Crystal  Case  Theory  Remark  Result
H interstitial near the HfO$_{2}$/GaN(0001) interface  N-face (000$\bar{1}$) GaN/HfO$_{2}$ interface 2, 0.1 Å on the GaN side, bonded to 1 N in charge state +1, to 3 Hf in charge state -1  TASK  one site in one model; one charge is only metastable; the H stays a proton, with its electrons on the stack's own atoms; the same calculation in HSE06 missed its lab check  transition level above valence band of GaN (+1/0) 3.42 eV
Ga vacancy (V_Ga) near the heterojunction of pseudomorphic Al$_{0.25}$Ga$_{0.75}$N with GaN(0001)  1.6 Å from interface 1 toward the Al$_{0.25}$Ga$_{0.75}$N interior, Ga-face ((0001)) GaN abutting Al$_{0.25}$Ga$_{0.75}$N, 4 N neighbour shell  r2SCAN meta-GGA  one site in one model; the same calculation in HSE06 missed its lab check  transition level above valence band of GaN (0/-1) 0.92 eV; transition level above valence band of GaN (-1/-2) 1.28 eV; transition level above valence band of GaN (-2/-3) 1.74 eV
H interstitial near the Si$_{3}$N$_{4}$/GaN(1$\bar{1}$00) interface  0.0 Å into GaN off interface 2, relaxed to 1 N bond(s) at charge +1 and to 1 Si bond(s) at charge -1  TASK  one site in one model; its depth differs with its charge; the same calculation in HSE06 missed its lab check  transition level above valence band of GaN (+1/-1) 3.04 eV
C_N near the SiO$_{2}$/GaN polar-face interfaces  in the GaN, 3.9 Å away from interface 1 with SiO$_{2}$, gallium face (0001)  HISS  one site in one model; the same calculation in HSE06 missed its lab check  transition level above valence band of GaN (+1/0) 0.41 eV; transition level above valence band of GaN (0/-1) 1.18 eV
O interstitial near the Al$_{2}$SiO$_{5}$/GaN(0001) interface  interface 2: N-polar GaN (000$\bar{1}$) vs. amorphous Al$_{2}$SiO$_{5}$, site 4.6 Å inside the Al$_{2}$SiO$_{5}$, bonded to 2 Al + 1 O when charged 0, to 2 Al when charged -2  HSE06 hybrid DFT  one site in one model; a metastable level; its depth differs with its charge; this method missed its lab check  transition level above valence band of GaN (0/-1) 1.52 eV; transition level below conduction band of GaN (0/-1) 1.69 eV; transition level above valence band of amorphous Al2SiO5 (0/-1) 2.40 eV; transition level below conduction band of amorphous Al2SiO5 (0/-1) 3.31 eV
Ga vacancy (V_Ga) near the heterojunction of pseudomorphic Al$_{0.5}$Ga$_{0.5}$N with GaN(0001)  4.1 Å from interface 1 toward the Al$_{0.5}$Ga$_{0.5}$N interior, Ga-face ((0001)) GaN abutting Al$_{0.5}$Ga$_{0.5}$N, 4 N neighbour shell  HSE06 hybrid DFT  one site in one model; a metastable level; a broken-symmetry spin state; this method missed its lab check  transition level above valence band of GaN (+1/0) 0.66 eV; transition level below conduction band of GaN (+1/0) 2.55 eV; transition level above valence band of Al0.5Ga0.5N (+1/0) 0.93 eV; transition level below conduction band of Al0.5Ga0.5N (+1/0) 3.22 eV
near-interface O vacancy complexed with 2 H atoms at Al$_{2}$O$_{3}$/GaN(0001)  Ga-face (0001) GaN/a-Al$_{2}$O$_{3}$ interface 1, 0.8 Å into the Al$_{2}$O$_{3}$  HSE06 hybrid DFT  one site in one model; the passivant doesn't stay bonded at the defect; a nearby site is lower; a lower state of another sort isn't counted; this method missed its lab check  transition level above valence band of GaN (+4/+2) 0.77 eV